Simulation summary

When the reaction [C2H3O2]* + Hf(NEtMe)4 → NEtMe* + [C2H3O2]Hf(NEtMe)3* (Hf(NEtMe)4 = tetrakis(ethylmethylamido)hafnium) at a full inhibitor layer of acetic acid (bound by AcOH → C2H3O2* + ½ H2; 7.4 per nm²) on bare W(110) surface (1.48 nm² periodic slab model) is calculated with r2SCAN+rVV10 (remark: not checked against measurements; a surface atom is drawn up, over an unknown barrier; from a constrained structure, not a true saddle), the apparent activation energy relative to the separated reactants is 7.57 eV and the activation barrier from the adsorbed state is 8.25 eV. We ran rev-vdW-DF2//r2SCAN+rVV10 on the ligand transfer O* + Hacac → O-H* + acac*, which hands acac to a top In atom (originally bonded to 5 O) on adsorbate-free In<sub>2</sub>O<sub>3</sub>(111) (bixbyite) (in-plane supercell area: 1.78 nm2) (remark: not checked against measurements) and found that its initial-state adsorption energy E<sub>ads</sub> (negative values indicate binding) is -1.12 eV, its ΔE<sub>rxn</sub> (separated reactants → product) is -1.30 eV and its reaction energy (from the separated reactants to the product, in the surface's lowest form found) is -1.73 eV. When Ru<sub>2</sub>YP<sub>2</sub> (space group I4/mmm, tetragonal) (DFT-r2SCAN optimised crystal structure) is calculated with LAK + Boltzmann transport with a constant mean free path (remark: the same calculation in r2SCAN missed its lab check), the ordinary Hall coefficient for B ∥ a and ω<sub>cτ</sub> ≪ 1 at 295 K (R<sub>H</sub> < 0 for electrons) is 4.96 ×10⁻¹⁰ m³/C, the 295 K low-field ordinary Hall coefficient (B along c, electrons negative, holes positive) is 2.72 ×10⁻¹⁰ m³/C and the ordinary ⟨R<sub>H</sub>⟩ (295 K, B → 0, orientation average) is 4.21 ×10⁻¹⁰ m³/C. When an O atom (bonded to 2 In and 2 Zn; 3.79 Å from the defect) at interstitial H (charge -1; as a hydroxyl; nearest metals Zn at 2.4 Å, Zn at 2.5 Å, In at 2.7 Å, Zn at 2.8 Å and Zn at 3.3 Å) in In-Ga-Zn oxide (amorphous, 1:1:2 metal atomic ratio) is calculated with LAK on r2SCAN geometries (remark: such values missed their lab check; a learned potential made the glass; metals trap two of the electrons, and in HSE06 such forms are almost never as stable as charge +1; includes a lasting rearrangement of the glass), the NQCC C_Q for ¹⁷O is 1.95 MHz. When Te on the O site (TeO) in m-ZrO<sub>2</sub> (on O bonded to 3 Zr at 2.09 Å on average, magnetization 1 μB per cell at charge +3 and 0 μB per cell at charge +2, not the lowest-energy form at charge +3) is calculated with HSE (remark: it has rearranged away from the named sites; one charge is never the lowest (negative U); such values missed their lab check), the emission linewidth at 0 K for electron capture by the +3 charge state is 0.52 eV. We ran transition-state theory on ωB97M-V//r2SCAN+rVV10 on the reaction Si-H* + Hacac → Si-acac* + H2 (Hacac = acetylacetone (enol)) on Si(100)-(2×1), with one H on each dimer atom (1.18 nm² cell, gas at 10 Pa) (remark: r2SCAN+rVV10 missed its lab check on sticking probabilities; a higher saddle may lie on the way) and found that its Arrhenius parameter E<sub>a</sub> for the rate constant from the adsorbed state at 250 °C is 1.51 eV, its log10 of the surface reaction rate constant relative to the adsorbed state, k in s⁻¹, T = 250 °C is -2.2, its log10 of the reverse rate constant in s⁻¹ at 250 °C is -4.6 and its log10 of the reaction probability per impingement at T = 250 °C is -15.0. We ran GGA-PBEsol on CoTe2 (space group P-3m1) (r2SCAN structure) (remark: without dispersion, so weakly bound layers or chains may lie too far apart) and found that its areal ballistic conductance for transport normal to the (0001) plane is 0.343 ×10¹⁵ S/m², its areal ballistic conductance for transport normal to the (10-10) plane is 0.553 ×10¹⁵ S/m², its areal ballistic conductance for transport normal to the (11-20) plane is 0.563 ×10¹⁵ S/m² and its areal ballistic conductance for transport normal to the (10-11) plane is 0.509 ×10¹⁵ S/m². We ran GGA-PBEsol on the [1-10]-oriented step edge on the (110) face of Mo (space group Im-3m, cubic) (one atomic layer in height, derived from (9 9 -2) without reconstruction, steps separated by terraces of width 14.1 Å) (remark: the same calculation in r2SCAN+rVV10 missed its lab check) and found that its step formation energy E<sub>step</sub> per unit cell along the step is 813 meV and its E<sub>step</sub> per unit length is 183.7 meV/Å. We ran scalar-relativistic LDA on an isolated neutral Cr–Re atom pair (lowest state found, E(AB) − E(A) − E(B)) (remark: not checked against measurements; lacks spin-orbit coupling, which matters here) and found that its interaction energy at a separation of 1.6 Å is -1.931 eV, its interaction energy at a separation of 1.8 Å is -3.775 eV and its interaction energy at a separation of 2 Å is -3.678 eV. When La/Ta co-doped tetragonal ZrO<sub>2</sub> (P42/nmc) with 12.5% La and 12.5% Ta on the cation sites (stress-free, Zr<sub>24</sub>La<sub>4</sub>Ta<sub>4</sub>O<sub>64</sub> SQS supercell, one configuration) is calculated with r2SCAN+rVV10 (remark: the tetragonal cell is distorted, and is tetragonal only on average), the average dynamical charge of La, Born (transverse) is 4.30 e, the average dynamical charge of Zr, Born (transverse) is 5.45 e, the average dynamical charge of Ta, Born (transverse) is 6.06 e and the average dynamical charge of O, Born (transverse) is -2.69 e. We ran PBE0-D3(BJ)//ωB97X-D3(BJ) on the fragmentation of an isolated Rh(NH<sub>2</sub>)<sub>2</sub> molecule into Rh(NH<sub>2</sub>)⁻ and NH<sub>2</sub> upon electron attachment (remark: not checked against measurements) and found that its thermodynamic energy threshold E<sub>thr</sub> at 0 K is 2.09 eV. We ran HSE on a Si dangling bond (backed by three Si) near the interface of HfO2 on Si(001) (0.7 Å into the Si from interface 2, the lower (001) face of Si against HfO2, total charge 0, reaction: Si• + H2 → Si-H + H) (remark: one path at one site in one model; the bonds that change differ from those named; the released atom ends up bonded, not free; this method missed its lab check) and found that its forward barrier height is 0.85 eV, its E<sub>TS</sub> − E<sub>FS</sub> is 0.87 eV and its energy of reaction (final minus initial state) is -0.03 eV. We ran HSE on As on the Hf site (AsHf) in monoclinic HfO<sub>2</sub> (charge -2, spin 1/2, about C1 symmetry, nucleus: Hf with 7 O at 1.96 to 2.27 Å, 3.29 Å from the atom with the most spin) (remark: this charge is never the stable one; the isotropic part lacks core polarization) and found that its ¹⁷⁷Hf HFC principal value A<sub>ii</sub> (lowest in magnitude) is 4.34 MHz, its ¹⁷⁷Hf principal hyperfine coupling constant (middle by magnitude) is 4.46 MHz and its principal component of A(¹⁷⁷Hf) with the largest absolute value is 7.07 MHz. When GaSrGe (space group P6<sub>3</sub>/mmc, hexagonal) (DFT-r2SCAN optimised crystal structure) is calculated with LAK + Boltzmann transport with a constant mean free path (remark: not checked against measurements), the orbital contribution to the transverse MR ratio (3-axis avg., B·λ = 100 T·nm) is 0.67 %, the orbital contribution to the transverse MR ratio (3-axis avg., B·λ = 1000 T·nm) is 30 %, the relative resistivity change from orbital motion in a longitudinal magnetic field, averaged over three axes at Bℓ = 100 T nm is 0.26 % and the relative resistivity change from orbital motion in a longitudinal magnetic field, averaged over three axes at Bℓ = 1000 T nm is 11 %. When Mo(HCl)NCl3* → MoNCl3* + HCl* on the Mo/N-terminated β-Mo2N(001) surface is calculated with r2SCAN+rVV10//rev-vdW-DF2 (remark: the same calculation in rev-vdW-DF2 missed its lab check; only an estimate, as no saddle converged), the activation barrier relative to the adsorbed reactant is 0.26 eV. When a B atom (in B2H5; bonded to 3 H and B, and to Si and Ni of the surface) of reacted B2H6 (split into B2H5 (on Ni and Si) and H (on Si)) on pristine NiSi(010) in the Pnma setting with b as the smallest lattice parameter (adsorbed at a surface density of 0.89 × 10¹⁴ per cm²) is calculated with r2SCAN on r2SCAN+rVV10 geometries (remark: the thin slab distorts; the surface is metastable, as it has a lower form; other products may be lower), the ground-state QTAIM charge of B is 0.66 e, the q<sub>Bader</sub>(B) with the core hole (hole charge included) is -0.72 e and the number of electrons gained by the adsorbate on core-hole formation from Bader analysis, which overestimates the charge transfer is 0.96.